Simulation summary

clean Pd(100) surface after uptake of 9.9 Cl atoms/nm², in-plane supercell area: 1.21 nm2 by r²SCAN+rVV10 (remark: from a provisional projection; its electronic state is in doubt; r2SCAN+rVV10's magnetism here may be an artefact) → avg. ICOHP (Pd–Pd back bonds, intact), before modification, surface Pd binding 2 added Cl -0.94 eV, avg. ICOHP (Pd–Pd back bonds, intact), after modification, surface Pd bound to 2 added Cl -0.81 eV